First-principles data

Task: estimate the PBEsol result for ordered In0.6Al0.2Ga0.2As (space group Cm) (ε_[010] = +0.5%, uniaxial).
Answer: total energy per atom referenced to zero strain 0.167 meV per atom and stress along the uniaxial loading direction (positive for tension) 0.414 GPa

Task: estimate the PET-MAD-S 1.6 (machine-learned potential) result for ordered Mg0.25Zn0.75S (space group P-43m) (ε_biax = -1.5% in the (111) plane).
Answer: total energy per atom referenced to zero strain 3.940 meV per atom and avg. in-plane stress (+ = tension) -2.133 GPa

Q: What does PBE give for alpha-quartz beryllium fluoride (shear strain of +0.75% between the [11-20] and [0001] directions)?
A: The total energy per atom referenced to zero strain is 0.062 meV per atom and the shear stress τ is 0.206 GPa.

Task: estimate the SevenNet-0+D3(BJ) (machine-learned potential) result for RuZrN2 (space group R-3m) (uniaxial [11-20] strain of +3%, laterally clamped).
Answer: total energy per atom referenced to zero strain 8.400 meV per atom and stress along the uniaxial loading direction (positive for tension) 8.463 GPa

Q: What does MACE-MPA-0 (machine-learned potential) give for PdCoFe2 (space group P4/mmm) (ε_[100] = -0.8%, uniaxial)?
A: The total energy per atom referenced to zero strain is 0.258 meV per atom and the stress along the uniaxial loading direction (positive for tension) is -0.816 GPa.

Task: estimate the PBEsol result for Sr2ZnN2 (space group I4/mmm) (-2% biaxial strain in the (100) plane).
Answer: total energy per atom referenced to zero strain 8.334 meV per atom and avg. in-plane stress (+ = tension) -3.586 GPa

Task: estimate the PET-OMat-S (machine-learned potential) result for ordered TaAs0.5P0.5 (space group Imm2) (+1% (001) biaxial strain, out-of-plane dimension fixed).
Answer: total energy per atom referenced to zero strain 4.799 meV per atom and avg. in-plane stress (+ = tension) 4.488 GPa

Task: estimate the r2SCAN result for a free-standing 2D crystal of gallium selenide (+1.5% uniaxial strain along the shortest lattice vector, other dimensions fixed).
Answer: total energy per atom referenced to zero strain 1.561 meV per atom, uniaxial stress as force per unit width (positive for tension) 1.176 N/m and directionally averaged hole effective mass (harmonic mean) 2.599 m0

Task: estimate the r2SCAN result for CuAu-I ordered Ga0.5In0.5As (ε_biax = +1% in the (001) plane).
Answer: total energy per atom referenced to zero strain 1.723 meV per atom and avg. in-plane stress (+ = tension) 0.981 GPa

Q: What does PBEsol give for ordered Hf0.5Ti0.5O2 (space group C2/m) (ε_[010] = -1.5%, uniaxial)?
A: The total energy per atom referenced to zero strain is 2.073 meV per atom and the stress along the uniaxial loading direction (positive for tension) is -3.248 GPa.

Q: What does PBE give for ordered Ba0.5Ca0.5Al3.5Ga0.5 (space group P2) (+2% (010) biaxial strain, out-of-plane dimension fixed)?
A: The total energy per atom referenced to zero strain is 6.619 meV per atom and the avg. in-plane stress (+ = tension) is 2.287 GPa.

Task: estimate the SevenNet-l3i5 (machine-learned potential) result for GaScMgO4 (space group R3m) (ε_biax = +3% in the (0001) plane).
Answer: total energy per atom referenced to zero strain 15.28 meV per atom and avg. in-plane stress (+ = tension) 6.672 GPa

Q: What does MACE-MPA-0 (machine-learned potential) give for ordered In0.5Ga0.5P0.5Sb0.5 (space group R3m) (ε_biax = +0.75% in the (0001) plane)?
A: The total energy per atom referenced to zero strain is 1.128 meV per atom and the avg. in-plane stress (+ = tension) is 0.852 GPa.

Q: What does PBEsol give for Mg3CTe (space group Pm-3m) (ε_biax = +0.8% in the (001) plane)?
A: The total energy per atom referenced to zero strain is 1.007 meV per atom and the avg. in-plane stress (+ = tension) is 1.136 GPa.

Q: What does SevenNet-l3i5 (machine-learned potential) give for scandium tantalate (space group Cmc2_1) (+3% (001) biaxial strain, out-of-plane dimension fixed)?
A: The total energy per atom referenced to zero strain is 23.42 meV per atom and the avg. in-plane stress (+ = tension) is 9.020 GPa.

Task: estimate the MACE-MPA-0 (machine-learned potential) result for ordered In0.25Sc0.75N (space group P-6m2) (shear strain of +2.25% between the [11-20] and [0001] directions).
Answer: total energy per atom referenced to zero strain 2.276 meV per atom and shear stress τ 2.351 GPa

Q: What does rigid-ion Morse (force field) give for NiCoO2 (space group R-3m) (ε_biax = -2.4% in the (11-20) plane)?
A: The total energy per atom referenced to zero strain is 12.53 meV per atom and the avg. in-plane stress (+ = tension) is -9.224 GPa.

Q: What does HSE06 give for ordered Cd0.25Zn0.75O (space group Pm) (+3% (001) biaxial strain, out-of-plane dimension fixed) (remark: doubtful: it includes the strain energy of another functional's geometry)?
A: The total energy per atom referenced to zero strain is 42.24 meV per atom.

Task: estimate the Stillinger-Weber (force field) result for CdHgZn2S4 (space group Cm) (-3.6% biaxial strain in the (010) plane).
Answer: total energy per atom referenced to zero strain 27.11 meV per atom and avg. in-plane stress (+ = tension) -5.502 GPa

Q: What does PET-OMat-S (machine-learned potential) give for FeKSe2 (space group C2/c) (ε_biax = -3% in the (001) plane) (remark: not the ground state)?
A: The total energy per atom referenced to zero strain is 4.837 meV per atom and the avg. in-plane stress (+ = tension) is -1.025 GPa.

Q: What does PBEsol give for KLaC2O6 (space group Cm) (-1.5% biaxial strain in the (001) plane)?
A: The total energy per atom referenced to zero strain is 1.970 meV per atom and the avg. in-plane stress (+ = tension) is -1.360 GPa.

Q: What does SevenNet-l3i5 (machine-learned potential) give for hexagonal NiMnGe (space group P6_3/mmc) (-3% (0001) biaxial strain, out-of-plane dimension fixed)?
A: The total energy per atom referenced to zero strain is 34.06 meV per atom and the avg. in-plane stress (+ = tension) is -16.43 GPa.

Q: What does PET-OMat-S (machine-learned potential) give for TiNbSi4 (space group C2/m) (ε_biax = -0.75% in the (001) plane)?
A: The total energy per atom referenced to zero strain is 1.142 meV per atom and the avg. in-plane stress (+ = tension) is -1.653 GPa.

Q: What does PET-OMat-S (machine-learned potential) give for HfTiN (space group Cmmm) (-1% biaxial strain in the (010) plane)?
A: The total energy per atom referenced to zero strain is 3.454 meV per atom and the avg. in-plane stress (+ = tension) is -4.044 GPa.

Task: estimate the SevenNet-l3i5 (machine-learned potential) result for thortveitite (scandium disilicate) (ε_biax = -1% in the (001) plane).
Answer: total energy per atom referenced to zero strain 1.701 meV per atom and avg. in-plane stress (+ = tension) -2.322 GPa

Q: What does LDA give for β-dimolybdenum nitride (uniaxial [001] strain of +2%, laterally clamped) (remark: doubtful)?
A: The total energy per atom referenced to zero strain is 5.913 meV per atom.

Task: estimate the MACE-MPA-0 (machine-learned potential) result for FeCo (space group Cmm2) (ε_biax = +3% in the (010) plane).
Answer: total energy per atom referenced to zero strain 23.17 meV per atom and avg. in-plane stress (+ = tension) 9.916 GPa

Task: estimate the PET-MAD-S 1.6 (machine-learned potential) result for Ru5Ta3B2 (space group P4/mbm) (ε_[110] = -3.6%, uniaxial).
Answer: total energy per atom referenced to zero strain 20.79 meV per atom and stress along the uniaxial loading direction (positive for tension) -13.81 GPa

Task: estimate the PBEsol result for titanium orthosilicate (space group P2) (ε_[010] = +1.6%, uniaxial).
Answer: total energy per atom referenced to zero strain 0.192 meV per atom and stress along the uniaxial loading direction (positive for tension) 0.574 GPa

Q: What does SevenNet-0 (machine-learned potential) give for MoSi (space group P2_13) (ε_biax = +2.4% in the (110) plane)?
A: The total energy per atom referenced to zero strain is 9.413 meV per atom and the avg. in-plane stress (+ = tension) is 4.237 GPa.

Task: estimate the GFN1-xTB (tight binding) result for ScGa3O6 (space group Cm) (+2% biaxial strain in the (001) plane).
Answer: total energy per atom referenced to zero strain 6.225 meV per atom and avg. in-plane stress (+ = tension) 4.514 GPa

Task: estimate the PBEsol result for BeNaSb (space group P6_3/mmc) (-2.4% (0001) biaxial strain, out-of-plane dimension fixed).
Answer: total energy per atom referenced to zero strain 14.82 meV per atom and avg. in-plane stress (+ = tension) -4.344 GPa